Simulation summary

crystal, symmetry, case, theory, remark, result
In3Al2NP4, Cm, "(010) surface, 3.9 Å film", HSE12+SOC, doubtful: it includes the strain energy of another functional's geometry, γ_surf 0.6 J/m^2
MoSnPtS6, P312, "sheet, 1L", r²SCAN, "doubtful: the cells may differ in a second way, such as a distortion that only some of them made, so their differences needn't come from the stated change", E_vac − E_VBM 6.0 eV
Pd2GdSiGe, Cmcm, -, GGA-PBEsol, -, electronic DOS in a window of about ±0.4 eV centered on the Fermi energy 0.636 states/eV per atom; spin polarization near the Fermi level -21.82 %; Hill shear modulus 49.37 GPa; VRH Young's modulus 131.6 GPa; highest phonon frequency at q = 0 for the cell used in the calculation 368.9 cm⁻¹; maximum local spin moment 7.003 μB
CaO2, -, "(001) film, thickness of about 14 Å, with substitution of the outermost Ca by Sr", HISS, -, EA 0.5 eV
La3ScZn4, P4/mmm, "(110) surface, 9.8 Å film", GGA-PBEsol, -, work function 3.0 eV
AlGa5N4As2, Cm, "P replacing N (site 2 of 4), on 1 of 12 sublattice sites", r2SCAN+D3(BJ)-ATM, -, ΔE_sub -0.2 eV
ZrCu2STe2, P-1, -, AK13, -, calculated largest Eg near the Fermi energy 0.504 eV; calculated E_LUMO − E_HOMO 0.504 eV
Al2Fe5, R-3m, -, MEAM (force field), -, Hill shear modulus 64.50 GPa; VRH Young's modulus 168.3 GPa; stiffness matrix element C11 255.2 GPa; stiffness matrix element C12 90.10 GPa; stiffness matrix element C13 76.15 GPa; stiffness matrix element C33 298.9 GPa
ordered Hg0.25Zn0.75S, R3m, "neutral antisite Zn on the Hg sublattice (site 1 of 2), supercell of 48 atoms", B3LYP, -, calculated largest Eg near the Fermi energy 1.963 eV; calculated E_LUMO − E_HOMO 1.963 eV
Ni2CaP2O8, R-3, -, r2SCAN50, -, calculated largest Eg near the Fermi energy 10.57 eV; calculated E_LUMO − E_HOMO 10.57 eV; maximum local spin moment 1.842 μB
Mn3SnC, Pm-3m, "B substituting for C, 1 in 7", GGA-PBEsol, -, ΔE_sub 0.3 eV
InFeZr2, P4/mmm, -, GGA-PBEsol, -, bulk modulus B 114 GPa
purple gold (Al2Au), -, "Cd replacing Al, on 1 of 16 sublattice sites", TM, -, electronic DOS in a window of about ±0.4 eV centered on the Fermi energy 0.302 states/eV per atom
Ca2CdO3, Immm, "(001) surface, 15.0 Å film", r2SCAN+D3(BJ), -, calculated bandgap 1.9 eV
CuNiAl4Ru4, P4/m, -, PET-OMat-S (machine-learned potential), -, bulk modulus B 184 GPa
MgCa2BaSe4, Cmcm, "As replacing Se (next to 4 Ca), on 1 of 16 sublattice sites", r²SCAN, -, ΔE_sub 2.8 eV